{"formula": "cubic HfZrCr4", "sg": "F-43m", "case": "Hf-site Sc (ScHf), 1-in-4 replacement", "xc": "PET-MAD-S 1.6 (machine-learned potential)", "substitution energy E_sub [eV]": 0.44}
{"formula": "In2Al3P2As3", "sg": "Cm", "case": "S substituting for P (next to 4 Al), 1 in 6", "xc": "DFT (PBEsol)", "substitution energy E_sub [eV]": 0.23}
{"formula": "wurtz-stannite Cu2HgSiS4", "case": "Si-site Au (AuSi), 1-in-4 replacement", "xc": "rMS-RPBEl", "remark": "doubtful: it includes the strain energy of another functional's geometry", "substitution energy E_sub [eV]": 3.14}
{"formula": "Pt3Cu2Al3", "sg": "P4mm", "case": "Co substituting for Cu (next to 8 Al and 4 Pt), 1 in 8", "xc": "hybrid DFT (HSE06)", "remark": "doubtful", "substitution energy E_sub [eV]": 0.11}
{"formula": "tetragonal MgRh2Pt", "sg": "P4/mmm", "case": "Mg-site Ca (CaMg), 1-in-8 replacement", "xc": "MACE-MPA-0 (machine-learned potential)", "substitution energy E_sub [eV]": 0.56}
{"formula": "orthorhombic Mg3Zn4O7", "sg": "Imm2", "case": "Mg-site In (InMg) (site 2 of 2), 1-in-6 replacement", "xc": "r2SCAN+SOC", "remark": "doubtful: it includes the strain energy of another functional's geometry", "substitution energy E_sub [eV]": 3.57}
{"formula": "UNi2", "sg": "P63/mmc", "case": "Nb substituting for U, 1 in 12", "xc": "DFT (PBEsol)", "remark": "doubtful", "substitution energy E_sub [eV]": 0.26}
{"formula": "tetragonal Al2PBi", "sg": "I-42d", "case": "P-site Ge (GeP), 1-in-8 replacement", "xc": "r2SCAN+rVV10", "substitution energy E_sub [eV]": 1.84}
{"formula": "tetragonal In7AsSb6", "sg": "I-4m2", "case": "In-site Hg (HgIn) (site 2 of 4), 1-in-14 replacement", "xc": "PET-OMat-S+D3(BJ) (machine-learned potential)", "substitution energy E_sub [eV]": 0.66}
{"formula": "orthorhombic perovskite potassium niobate", "case": "Nb-site Sn (SnNb), 1-in-8 replacement", "xc": "AM05", "remark": "doubtful: it includes the strain energy of another functional's geometry", "substitution energy E_sub [eV]": 5.04}
{"formula": "hexagonal titanium monosulfide", "sg": "P-6m2", "case": "S-site P (PS), 1-in-27 replacement", "xc": "hybrid DFT (HSE06)", "remark": "doubtful: it includes the strain energy of another functional's geometry", "substitution energy E_sub [eV]": 0.83}
{"formula": "triclinic In2GaPAs2", "sg": "P1", "case": "P-site Si (SiP), 1-in-6 replacement", "xc": "WC", "remark": "doubtful: it includes the strain energy of another functional's geometry", "substitution energy E_sub [eV]": 1.48}